When an O atom (bonded to O, and to O of the surface) of intact adsorbed O3 on clean monoclinic ZrO2(-111) slab (coverage = 0.75/nm2) is calculated with r2SCAN ΔSCF on r2SCAN+rVV10 geometries (remark: its lab check passed, but had no case like this), the initial-state part of the O 1s shift (relative to the substrate's own line) is 4.21 eV. When an O atom (bonded to C; one of 2 alike) of intact adsorbed Co(CO)3(NO) on amorphous HfO2 with a surface OH density of 6.7 nm⁻² (coverage = 0.84/nm2) is calculated with r2SCAN ΔSCF on r2SCAN+rVV10 geometries (remark: its lab check passed, but had no case like this; one small patch, and a learned potential made the glass), the initial-state part of the O 1s shift (relative to the substrate's own line) is 3.83 eV. When an O atom (bonded to C; O-C 1.14 Å; one of 3 alike) of intact adsorbed Mo(CO)6 on clean Pt(111) surface (coverage = 0.94/nm2) is calculated with r2SCAN ΔSCF on r2SCAN+rVV10 geometries (remark: not checked against measurements; at best metastable, as a reacted form is lower), the initial-state part of the O 1s shift (relative to O bonded to C in gaseous hexacarbonylmolybdenum, after adding the adsorbate-free surface's work function) is 0.53 eV. We ran r2SCAN ΔSCF on r2SCAN+rVV10 geometries on an O atom (in C2H3O2; bonded to C, and to Si of the surface; one of 2 alike) of reacted acetic acid (split into C2H3O2 (on Si) and H (on N)) on bare (10-10)-oriented β-Si3N4 surface (coverage = 0.76/nm2) (remark: not checked against measurements; other products may be lower) and found that its initial-state part of the O 1s shift (relative to O bonded to C in gaseous AcOH) is 3.83 eV. We ran r2SCAN ΔSCF on r2SCAN+rVV10 geometries on an O atom (bonded to C) of intact adsorbed CO2 on am-Al2O3 with a surface F concentration of 7.2 at./nm² (coverage = 0.90/nm2) (remark: not checked against measurements; one small patch, and a learned potential made the glass; the surface is metastable, as it has a lower form) and found that its initial-state part of the O 1s shift (relative to O bonded to C in gaseous CO2) is 2.00 eV. When an O atom (bonded to C) of intact adsorbed CO on bare, unpassivated (110) GaAs (coverage = 0.74/nm2) is calculated with r2SCAN ΔSCF on r2SCAN+rVV10 geometries (remark: not checked against measurements), the initial-state part of the O 1s shift (relative to O bonded to C in gaseous CO) is 1.10 eV. When an O atom (bonded to Mo) of intact adsorbed MoOCl4 on Ge(100)-p(2×2) (clean, buckled dimers) (coverage = 0.78/nm2) is calculated with r2SCAN ΔSCF on r2SCAN+rVV10 geometries (remark: not checked against measurements; at best metastable, as a reacted form is lower), the initial-state part of the O 1s shift (relative to O bonded to Mo in gaseous MoOCl4) is -0.89 eV. When an O atom (in C5MoO5; bonded to C; one of 2 alike) of reacted Mo(CO)6 (split into C5MoO5 (on Ni) and CO (on Ni)) on clean Ni(111) surface (coverage = 1.20/nm2) is calculated with r2SCAN ΔSCF on r2SCAN+rVV10 geometries (remark: not checked against measurements; other products may be lower), the initial-state part of the O 1s shift (relative to O bonded to C in gaseous hexacarbonylmolybdenum, after adding the adsorbate-free surface's work function) is -0.25 eV. When a surface O atom (bonded to 2 La, and to C of the adsorbate; accepting an H bond from O; level with the adsorbate-free surface's top heavy atom) beside intact adsorbed hexafluoroacetylacetone (enol) on (0001) face of hexagonal-phase La2O3 after hydroxylation, with OH at an areal density of 10.0 nm⁻² (coverage = 0.83/nm2) is calculated with r2SCAN ΔSCF on r2SCAN+rVV10 geometries (remark: its lab check passed, but had no case like this; one of several forms of this termination; the surface is metastable, as it has a lower form; the substrate's O line converged slowly; a bond of the surface opens), the initial-state part of the O 1s shift (relative to the substrate's own line) is 1.40 eV.